Calculated properties

A magnesium-on-gallium substitution in monoclinic Ca3 Ga2 N4 (C2/c, No. 15) was studied in r2SCAN with HSE06 band edges (remark: further charges may be stable), where its N_unpaired (q = 0) equals 1 and its N_unpaired (q = -1) equals 0.00.
monoclinic Al1 In2 Se6 Sn1 (C2/c, No. 15) was studied in r2SCAN+rVV10, where its N(EF) including spin-orbit coupling equals 0.17 per eV per atom.
Within r2SCAN, the (100) facet of cubic Al12 Re1 (Im-3, No. 204) (terminated by 4 Al over ReAl4) is found to have a mean in-plane tensile surface stress of 1.2 N/m.
Within r2SCAN+U, the (100) surface of Tl4SrMn3F12 (Im-3m) (ending in half a plane of Tl4F2 over F) is found to have a surface energy per unit area of 0.35 J/m^2.